First-principles data

- PtNi3SiGe3 (Pm): PET-OMat-S (machine-learned potential) V/N 14.1 A^3/atom
- tetragonal Al2PSb (No. 115): PBE0 theoretical E_gap 1.89 eV
- orthorhombic As3GaIn2 (No. 44): vdW-DF2 (remark: without LO-TO splitting) highest phonon wavenumber at q = 0 (without LO–TO splitting) 210 cm⁻¹
- Ge3Si3N8 (R3): PET-OMAD-S (machine-learned potential) (remark: without LO-TO splitting) highest phonon wavenumber at q = 0 (without LO–TO splitting) 894 cm⁻¹
- rhombohedral CNZr2 (No. 166), biaxially strained by -0.5% in the (0001) plane: RPBE V/N 12.7 A^3/atom
- trigonal Re2SSeTe2 (No. 156), keeping the W2SSeTe2 lattice: LAK DOS within ~0.2 eV of EF 0.553 states/eV per atom, spin polarization near EF 80.24 %, highest spin magnetic moment among all atomic sites 1.226 μ_B
- tetragonal Ba2NbO6Ti (No. 123), biaxially strained by -1% in the (110) plane: DFT-PBEsol cell length a 4.032 Å, length of lattice vector c 7.986 Å, crystal density 6.543 g/cm3, average distance from each atom to its closest neighbor 2.161 Å, minimum first-shell coordination distance d_min of Ti 1.992 Å, largest Ti–ligand distance in the first coordination shell 2.016 Å
- tetragonal HfLaNaO6Sn (No. 82), -1.6% strain applied along the [110] axis: DFT-r2SCAN theoretical E_gap 4.84 eV
- hexagonal BiS4V (No. 187): DFT (LDA) DOS within ~0.2 eV of EF 0.840 states/eV per atom, spin polarization near EF -21.41 %, highest spin magnetic moment among all atomic sites 0.407 μ_B
- monoclinic CrCsP2Te7 (No. 5), -2% strain applied along the [100] axis: DFT-PBE V/N 40.0 A^3/atom
- rhombohedral FeGaO6Sb2 (No. 146): PBE+U net magnetic moment μ 0.50 μB per atom
- cubic InPtSn (No. 216): DFT-PBEsol cell length a 6.403 Å, crystal density 10.84 g/cm3, average distance from each atom to its closest neighbor 2.773 Å
- orthorhombic AsRu (No. 62), -3% strain applied along the [001] axis: DFT-PBEsol DOS within ~0.2 eV of EF 0.793 states/eV per atom, strain energy per atom 5.733 meV per atom, uniaxial stress σ (positive in tension) -3.557 GPa
- monoclinic IrMoNi2Si4 (No. 6): DFT-PBEsol theoretical E_gap 0.00 eV
- NiPdSn8 (C222): SevenNet-l3i5 (machine-learned potential) enthalpy of formation -0.17 eV atom⁻¹
- L10 PtZn: DFT-PBE DOS within ~0.2 eV of EF 0.228 states/eV per atom, mean carrier speed at the Fermi energy 11.00 10⁵ m/s
- cubic CdMn (No. 221): RPBE (remark: not the ground state) net magnetic moment μ 1.97 μB per atom
- cubic perovskite O3SrTi, +2% biaxial (110) strain at constant perpendicular cell length: DFT-PBE average distance from each atom to its closest neighbor 2.154 Å, minimum first-shell coordination distance d_min of Sr 2.787 Å, largest Sr–ligand distance in the first coordination shell 2.843 Å
- monoclinic IrPt3Si4 (No. 6), biaxially strained by -0.75% in the (001) plane: DFT-PBE largest Ir–ligand distance in the first coordination shell 2.967 Å, strain along the (001) plane normal 0.676 %
- rhombohedral Br6NiSn (No. 146): DFT (LDA) V/N 25.8 A^3/atom
- trigonal AsO6PbTa (No. 149): DFT-r2SCAN enthalpy of formation -2.07 eV atom⁻¹
- tetragonal Ga2LiSc2 (No. 127), biaxially strained by -1.2% in the (100) plane: DFT-r2SCAN V/N 19.0 A^3/atom
- trigonal N2SiZn (No. 156), -0.8% strain applied along the [1-100] axis: DFT-PBEsol mean transverse strain ε_trans 0.201 %
- rhombohedral CdGe2O6Zn (No. 146): HSE06@PBE theoretical direct gap Eg,dir 3.771 eV
- monoclinic CoPdTe4 (No. 10): DFT-r2SCAN DOS within ~0.2 eV of EF 0.339 states/eV per atom
- trigonal AsGa3N4 (No. 156): revPBE+D3(BJ) V/N 12.5 A^3/atom
- tetragonal ClCsI2Pb (No. 123): DFT-PBE enthalpy of formation -1.27 eV atom⁻¹
- lithium niobate-type FeO3Ti, +1.6% strain applied along the [0001] axis: DFT-PBE net magnetic moment μ 0.00 μB per atom
- orthorhombic HfO8TiZr2 (No. 25), 3 GPa: CHGNet 0.3.0 (machine-learned potential) V/N 10.6 A^3/atom
- rhombohedral Al4As4In3P3 (No. 160), biaxially strained by +1.6% in the (0001) plane: GFN1-xTB (tight binding) strain energy per atom 3.914 meV per atom, mean in-plane stress (negative in compression) 1.647 GPa
- hexagonal Fe2O9Se3 (No. 176): HSEsol (remark: not the ground state) net magnetic moment μ 0.71 μB per atom
- rhombohedral CdEuSTe (No. 160): PET-OMat-S (machine-learned potential) (remark: without LO-TO splitting) highest phonon wavenumber at q = 0 (without LO–TO splitting) 179 cm⁻¹